Q: What does rVV10 give for ordered Ta$_{1.25}$Nb$_{0.75}$Se (space group I4mm)?
A: The atomic volume is 20 Å^3/atom.

Q: What does GFN1-xTB (tight binding) give for GeSi$_{2}$ (space group I4$_{1}$/amd) ((001) in-plane biaxial strain of +1.6%)?
A: The atomic volume is 23 Å^3/atom.

Task: estimate the PET-OMat-S (machine-learned potential) result for Au$_{8}$FeMnSc$_{2}$ (space group I4/mmm).
Answer: atomic volume 18 Å^3/atom

Q: What does r²SCAN give for CaO$_{6}$Sc$_{2}$Zr (space group R$\bar{3}$)?
A: The atomic volume is 13 Å^3/atom.